DFT results

compound; space group; case; theory; density of states within about 0.4 eV of the Fermi level [states/eV per atom]
Sc3VRu4; P4/mmm; niobium substitutional on scandium (14-fold site), 1-in-12 replacement; HSE06; 0.300